[DFT (r2SCAN)] Ti2AlN (P6_3/mmc, No. 194), neutral C interstitial (C_i), calculated in a cell of 32 atoms: average DOS within approximately ±0.4 eV of the Fermi level = 0.448 states/eV per atom
[r²SCAN+D3(BJ)] TaMoSe4 (P-3m1, No. 164): average DOS within approximately ±0.4 eV of the Fermi level = 0.327 states/eV per atom
[DFT (r2SCAN)] FeS (P4/nmm, No. 129): average DOS within approximately ±0.4 eV of the Fermi level = 0.550 states/eV per atom
[DFT-LDA] Pt3In7 (Im-3m, No. 229), neutral Pt interstitial (Pt_i), calculated in a cell of 40 atoms: average DOS within approximately ±0.4 eV of the Fermi level = 0.280 states/eV per atom
[DFT (PBE)] Hf2TiCN2 (P3m1), neutral N vacancy (site 4 of 4), 36-atom cell: average DOS within approximately ±0.4 eV of the Fermi level = 0.298 states/eV per atom
[DFT (PBE)] LaOs4As12 (Im-3, No. 204), neutral Os antisite on the As site (OsAs), calculated in a cell of 34 atoms: average DOS within approximately ±0.4 eV of the Fermi level = 0.225 states/eV per atom
[DFT (PBEsol)] khatyrkite (Al2Cu), neutral Cu vacancy (VCu), calculated in a cell of 24 atoms: average DOS within approximately ±0.4 eV of the Fermi level = 0.368 states/eV per atom
[DFT (PBEsol)] bct Sn (I4/mmm, No. 139), substitutional Pb atom (PbSn), doped with 6.25% lead (remark: doubtful): average DOS within approximately ±0.4 eV of the Fermi level = 0.505 states/eV per atom
[DFT (PBE)] ordered Ta0.5Nb0.5N (P-3m1, No. 164), neutral N vacancy (VN) (next to 6 Nb), +1.2% biaxial strain in the (0001) plane, 32-atom supercell: average DOS within approximately ±0.4 eV of the Fermi level = 0.348 states/eV per atom
[DFT (r2SCAN)] TiTaSi4 (F222, No. 22), Zr atom occupying a Ti lattice site (ZrTi), 1/6 substitution: average DOS within approximately ±0.4 eV of the Fermi level = 0.254 states/eV per atom
[PBE+D3(BJ)] MoVS3Te (P3m1, No. 156), neutral S antisite on the Mo site (S_Mo), calculated in a cell of 24 atoms: average DOS within approximately ±0.4 eV of the Fermi level = 0.453 states/eV per atom, spin polarisation of the electronic states near the Fermi level = -19.52 %, net spin magnetization integrated over the cell = 1.991 μ_B, maximum local spin moment = 0.442 μ_B
[DFT (PBE)] Nb6BiSb (Pm-3, No. 200): average DOS within approximately ±0.4 eV of the Fermi level = 0.556 states/eV per atom
[DFT (PBEsol)] TiAl3-type VPd3: average DOS within approximately ±0.4 eV of the Fermi level = 0.900 states/eV per atom, spin polarisation of the electronic states near the Fermi level = 15.35 %, maximum local spin moment = 0.348 μ_B
[AM05] BaMg2Zn2Si3 (P-4m2), neutral Si-on-Mg antisite, 32-atom cell: average DOS within approximately ±0.4 eV of the Fermi level = 0.216 states/eV per atom
[DFT (PBEsol)] Ta4Nb4CP7 (Imm2, No. 44) (remark: doubtful): average DOS within approximately ±0.4 eV of the Fermi level = 0.351 states/eV per atom
[DFT (PBEsol)] NbWS4, two-dimensional (2D) nanosheet: average DOS within approximately ±0.4 eV of the Fermi level = 0.436 states/eV per atom
[DFT (r2SCAN)] ScTiN2 (P4/mmm, No. 123): average DOS within approximately ±0.4 eV of the Fermi level = 0.287 states/eV per atom
[PBE+D3(BJ)] TiSnSe4 (P-3m1, No. 164), Al atom occupying a Ti lattice site (AlTi), +1% biaxial strain in the (0001) plane, 1/4 doping: average DOS within approximately ±0.4 eV of the Fermi level = 0.241 states/eV per atom
[DFT-LDA] Ge3C2S2 (P3, No. 143), As atom occupying a S lattice site (AsS) (3-fold site), 1/8 substitution: average DOS within approximately ±0.4 eV of the Fermi level = 0.089 states/eV per atom
[DFT (r2SCAN)] ordered In0.5Ga0.5Bi (R-3m, No. 166): average DOS within approximately ±0.4 eV of the Fermi level = 0.539 states/eV per atom
[DFT (r2SCAN)] InAl2N2P (P3m1, No. 156), neutral P antisite on the N site (PN) (next to 1 Al), calculated in a cell of 24 atoms: average DOS within approximately ±0.4 eV of the Fermi level = 0.049 states/eV per atom
[SCAN] SrSn2Pb (P4/mmm, No. 123) (remark: doubtful): average DOS within approximately ±0.4 eV of the Fermi level = 0.470 states/eV per atom
[DFT (PBEsol)] rock salt ScN (Fm-3m, No. 225): average DOS within approximately ±0.4 eV of the Fermi level = 0.042 states/eV per atom
[DFT (PBE)] IrCo3 (P-6m2, No. 187), Mn atom occupying an Ir lattice site (MnIr), doped with 25% manganese: average DOS within approximately ±0.4 eV of the Fermi level = 1.211 states/eV per atom, spin polarisation of the electronic states near the Fermi level = -8.58 %, net spin magnetization integrated over the cell = 20.47 μ_B, maximum local spin moment = 2.213 μ_B
[LAK] RuCuAl4 (R-3m, No. 166): average DOS within approximately ±0.4 eV of the Fermi level = 0.363 states/eV per atom
[PW91] ScVSi2S2 (P4mm, No. 99), Cr atom occupying a vanadium lattice site (Cr_V), 1/4 substitution: average DOS within approximately ±0.4 eV of the Fermi level = 0.438 states/eV per atom, spin polarisation of the electronic states near the Fermi level = 29.89 %, net spin magnetization integrated over the cell = 3.304 μ_B, maximum local spin moment = 2.143 μ_B
[DFT (PBEsol)] AgAl4 (P-6m2, No. 187): average DOS within approximately ±0.4 eV of the Fermi level = 0.365 states/eV per atom
[LAK] In4NAs2Sb (Pmm2, No. 25), C atom occupying an As lattice site (CAs) (site 1 of 2), doped with 25% carbon: average DOS within approximately ±0.4 eV of the Fermi level = 0.164 states/eV per atom
[LAK] ZrPtSe3Te (P3m1, No. 156), neutral Se vacancy (VSe) (site 2 of 3), calculated in a cell of 24 atoms: average DOS within approximately ±0.4 eV of the Fermi level = 0.245 states/eV per atom
[DFT (PBEsol)] Ga2AlN2As (P3m1, No. 156), neutral Al antisite on the Ga site (AlGa) (4-fold site), calculated in a cell of 24 atoms: average DOS within approximately ±0.4 eV of the Fermi level = 0.174 states/eV per atom
[optB88-vdW] LiTi3S6 (P-3m1, No. 164): average DOS within approximately ±0.4 eV of the Fermi level = 0.357 states/eV per atom
[DFT (r2SCAN)] Ba2RuNbO6 (P4/mmm, No. 123): average DOS within approximately ±0.4 eV of the Fermi level = 0.222 states/eV per atom, spin polarisation of the electronic states near the Fermi level = -57.84 %, maximum local spin moment = 0.917 μ_B